Computed values

Compound; Space group; System; Method; Volume strain εV under 1.4% applied shear strain [%]; Volume strain εV under 3.5% applied shear strain [%]; Volume strain εV under 7% applied shear strain [%]; Volume strain εV under 10.5% applied shear strain [%]; Volume strain εV under 14% applied shear strain [%]; Volume strain εV under 17.5% applied shear strain [%]
beryllium oxide; P6_3mc; WZ, (0001)[2-1-10] shear loading, other σij = 0; DFT-r2SCAN; 0.0; 0.0; 0.0; 0.1; 0.1; 0.1